DFT results

[MACE-MPA-0 (machine-learned potential)] monoclinic ZnCd4MgSe3S3 in No. 6: transverse acoustic velocity vT in polycrystalline form = 1.867 km/s, Debye temperature derived from elastic moduli = 209.5 K
[HSE06@PBE] tetragonal ordered InP0.5As0.5 in No. 122, (110) surface plane, 8.4 Å film: theoretical Eg = 1.6 eV